- monoclinic Ba₃Ga₂Si₄ (C2/m): r2SCAN meta-GGA σ_abs/V for a small spherical nanoparticle in water at λ = 400–700 nm 14 μm²/μm³, σ_abs/V for a small spherical nanoparticle in water at λ = 700–1350 nm 11 μm²/μm³
- orthorhombic La₂GaAl (Amm2): r2SCAN meta-GGA σ_abs/V for a small spherical nanoparticle in water at λ = 400–700 nm 19 μm²/μm³, σ_abs/V for a small spherical nanoparticle in water at λ = 700–1350 nm 6.1 μm²/μm³
- monoclinic Sr₂PdPt (P2₁/m): r2SCAN meta-GGA σ_abs/V for a small spherical nanoparticle in water at λ = 400–700 nm 18 μm²/μm³, σ_abs/V for a small spherical nanoparticle in water at λ = 700–1350 nm 6.9 μm²/μm³
- rhombohedral Sc₂Mg₃Ag₃ (R3m): r2SCAN meta-GGA σ_abs/V for a small spherical nanoparticle in water at λ = 400–700 nm 27 μm²/μm³, σ_abs/V for a small spherical nanoparticle in water at λ = 700–1350 nm 6.7 μm²/μm³